DFT results

The band of the O-H stretch of hydrogen-bonded OH bonded to Si (the higher in wavenumber of 2 such; one mode per cell) at the reacting site after the step (O)2Hf(NEtMe)2* + H2O → (O)2Hf(NEtMe)(OH)* + HNEtMe (earlier: Hf(NEtMe)4 binds at O-H and loses NEtMe as HNEtMe, then the grafted group loses NEtMe as HNEtMe to another O-H) on SiO2 (amorphous, surface OH: 4.1 nm⁻²) (cell area 1.5 nm²) was studied in DFT-PBEsol (remark: such values missed their lab check in r2SCAN+rVV10; one small patch, and a learned potential made the glass; the product may have lower forms), where its ν̃_harm equals 3275 cm⁻¹.
The band of the up-and-down vibration of H bonded to three Mo (mixed with the in-plane vibration of H bonded to three Mo; one mode per cell) at the reacting site after the step NH3 → NH2* + H* (NH3 dissociates at a bond to H) on Mo(110) with 0.5 ML O in threefold hollows, (2×1) (cell area 1.1 nm²) was studied in rev-vdW-DF2 (remark: such values missed their lab check in r2SCAN+rVV10; the product may have lower forms), where its ν̃_harm equals 1308 cm⁻¹.
Within DFT-r2SCAN, the F-Be pair (F_i–Be_Ga) in wurtzite GaN (charge -1, Cs symmetry, local vibrational mode: the 5th highest of 7, in a phonon gap) (remark: its lab check passed, but had no case like this) is found to have a ν_harm of 508 cm⁻¹.
Within HSE06 at r²SCAN's lattice, the H-Al pair (H_i–Al_Zn) in zinc-blende ZnSe in F-43m (charge 0, C3v symmetry, local vibrational mode: the highest of 3, mainly a stretch of Al-H) is found to have a harmonic wavenumber for a supercell of 64 lattice sites with single-k-point sampling of 1704 cm⁻¹.
Within PBEsol at r²SCAN's lattice, the Zn-N pair (Zn_In–N_O) in bixbyite In2O3 in Ia-3 (charge +4, C1 symmetry, local vibrational mode: the 2nd highest of 4 found about its light atoms, mainly a stretch of O-N) (remark: its lab check passed, but had no case like this; the defect has a further local mode, which wasn't calculated) is found to have a ν_harm of 1294 cm⁻¹.
Within rev-vdW-DF2, the band of the torsion of CH3 bonded to N (one mode per cell) at the reacting site after the step SiMe3(NMe2) → SiMe3* + NMe2* on bare Al(111) (1.1 nm² cell) (remark: such values missed their lab check in r2SCAN+rVV10; the product may have lower forms) is found to have a ν̃_harm of 290 cm⁻¹.
Within DFT-PBEsol, the band of the rock of CH3 bonded to Si (the 2nd highest in wavenumber of 3 such; one mode per cell) at the reacting site before the step O-H* + O-SiMe2(NMe2)* → (O)2SiMe2* + HNMe2 (earlier: SiMe2(NMe2)2 binds at O-H and loses NMe2 as HNMe2) on InGaZnO4 (amorphous, surface OH: 6.9 nm⁻²) (cell area 1.2 nm²) (remark: such values missed their lab check in r2SCAN+rVV10; one small patch, and a learned potential made the glass) is found to have a ν̃_harm of 711 cm⁻¹.
Si on Hf's site next to W on Hf's site in HfZrO4 in Pc (polar orthorhombic phase, Hf and Zr in alternate (001) planes, charge +2, C1 symmetry, local vibrational mode: the 2nd highest of 3 found about its light atoms, mainly a stretch of O-Si) was studied in RPBE at r²SCAN's lattice (remark: its lab check passed, but had no case like this), where its harmonic wavenumber for a supercell of 96 lattice sites with single-k-point sampling equals 866 cm⁻¹.